First-principles data

Compound	Symmetry	System	Functional	Remark	Result
gold	#225	arsenic on a gold site at a coherent twin boundary (CTB) on (111)	PBEsol on rescaled r2SCAN geometries (VASP)	not checked against measurements	segregation energy at the site closest to the fault plane (negative = bound) -0.050 eV
bare monoclinic ZrO2(-111)	-	Cl atom (bonded to 2 Zr of the surface) of reacted SiH2Cl2 (split into ClH2Si (on O and Zr) and Cl (on Zr)), coverage 0.75 per nm²	r2SCAN ΔSCF on r2SCAN+rVV10 geometries	its lab check passed, but had no case like this; other products may be lower	Cl 2p3/2 binding energy (referenced to the vacuum level of the adsorbate-free surface, calibrated to one measured line) 203.30 eV
4H-carborundum	-	Hg at the Si position (Hg_Si), in its lowest form at each charge	DD-r2SCAN	not checked against measurements	relaxation volume (charge state -2, electron reservoir at the VBM) 12.4 Å^3; relaxation volume in charge state -2 with the Fermi level at the conduction band minimum 11.4 Å^3; change in formation energy per unit tensile biaxial strain in the (001) plane for charge state -2 with the Fermi level at the valence band maximum -259 meV/%; dE^f/dε under [100] uniaxial tension, charge state -2, EF = EV -103 meV/%
amorphous Al2O3 between TiN(001) electrodes with 5.2 more O per nm²	-	Al atom (bonded to 5 O at 1.73 to 2.16 Å; 3.9 Å into the amorphous Al2O3 from the electrode's outer plane) in a stack	LAK ΔSCF on r2SCAN geometries	atoms' shifts narrowly missed their lab check; one small model of the interface; the stack has a lower, rebuilt form; the shift's zero is unsure by a few tenths of an eV; the frozen core made Al's shifts 12% off in test molecules	EB − ⟨EB⟩ for Al 2p (average taken in amorphous Al2O3, 3–5.5 Å from the metal) 0.24 eV
thermal ALD of RhSi on Si-terminated MnP-type RhSi(011) (axes b < a < c) from [RhCl(CO)2]2, then SiH3N(CH3)2	-	doses: 10 Pa for 2 s then 100 Pa for 10 s, with 5 s purges	a mean-field microkinetic model on RPBE//rev-vdW-DF2 (worse than guessing on published processes)	this model missed its lab check; growth from the precursor alone may be false; the model has no sink for the precursor's carbon, so any that stays limits growth; some by-products' volatility is assumed; saturation is unsure, as dense layers rebuild the surface; self-limited growth	net Rh GPC at 200 °C 7.4 atoms/nm²; net Si GPC at 200 °C 9.8 atoms/nm²
otherwise H-covered Si(001)-2×1, strained by +1.5% in its plane	-	reaction Cl* + H* → HCl(g) (recombinative desorption) at the two atoms of one dimer (Si-Cl and Si-H), 2.44 nm² cell	r2SCAN+rVV10	not checked against measurements; a bare dimer is flat rather than buckled in some state; on this stretched face a flat dimer may be lower	energy change of reaction, final state = separated products 3.06 eV
Ta_6 cluster on the clean TiC(100) surface	-	lowest heaped or upright form	r2SCAN+rVV10	-	shortest Ta-Ta bond length in the cluster 2.61 Å; shortest distance to a surface C atom 2.04 Å; Q_Bader of the cluster 2.21 e; total Hirshfeld spin moment of the cluster 0.0 Bohr magnetons; adhesion energy from a single-point free-cluster reference at the supported geometry (positive if bound) 16.43 eV
gas-phase reaction CH3NHCN → CH3NCN + H	-	-	a collision-limit estimate on r2SCAN-D4//PBE0-D3(BJ) with Lindemann falloff	not checked against measurements	log10 of the upper-bound rate coefficient in s⁻¹ (300 °C, 100 Pa N2 buffer gas) -15.2